Simulation summary

| compound | symmetry | method | remark | result |
|---|---|---|---|---|
| Ca4Sn3Ge | Pmm2 | PBEsol | - | V/N 28 Å³/atom |
| GaN(10-10) [P6₃mc] on top of CaMg₂N₂(0001) [P-3m1] | - | r2SCAN+rVV10 | - | work of separation 1.66 J/m^2; minimum atom–atom distance between film and substrate 1.97 Å; interfacial dipole 1.80 eV |
| P-6m2 NbN(10-10) on R-3c NdAlO3(11-20) | - | r2SCAN+rVV10 | this method failed a lab check: work of separation | work of separation 1.14 J/m^2 |
| Ba₃SnO(100) [Pm-3m] on top of CuAl(001) [C2/m], fit 4 | - | r2SCAN+rVV10 | - | work of separation 1.78 J/m^2; minimum atom–atom distance between film and substrate 2.55 Å; contact potential -1.44 eV |
| Ca₃WO₆(010) [P2₁/c]/La₂Si₂O₇(011) [P2₁/c] heterointerface | - | r2SCAN+rVV10 with HSE06 band edges | - | valence-band offset (Ca₃WO₆ minus La₂Si₂O₇) 0.576 eV; conduction-band offset (Ca₃WO₆ minus La₂Si₂O₇) -1.75 eV |
| MgTe(10-10) [P6₃mc] on top of CdS(11-20) [P6₃mc] | - | r2SCAN+rVV10 | - | work of separation 0.575 J/m^2; minimum atom–atom distance between film and substrate 2.44 Å; interfacial dipole 0.110 eV |
| KF(100) [Fm-3m]/Ta₃N₅(110) [Cmcm] heterointerface | - | r2SCAN+rVV10 with HSE06 band edges | - | valence-band offset (KF minus Ta₃N₅) -4.11 eV; conduction-band offset (KF minus Ta₃N₅) 2.05 eV |
| monolayer α-In2Se3 (octahedral In down) on Pt(111) | - | r2SCAN+rVV10 | the sheet didn't stay whole | energy per unit area to separate the interface into unrelaxed slabs 1.66 J/m^2; vertical separation dz at the interface 2.40 Å; contact work function 5.85 eV; vacuum level change (sheet-covered minus bare surface) -1.72 eV |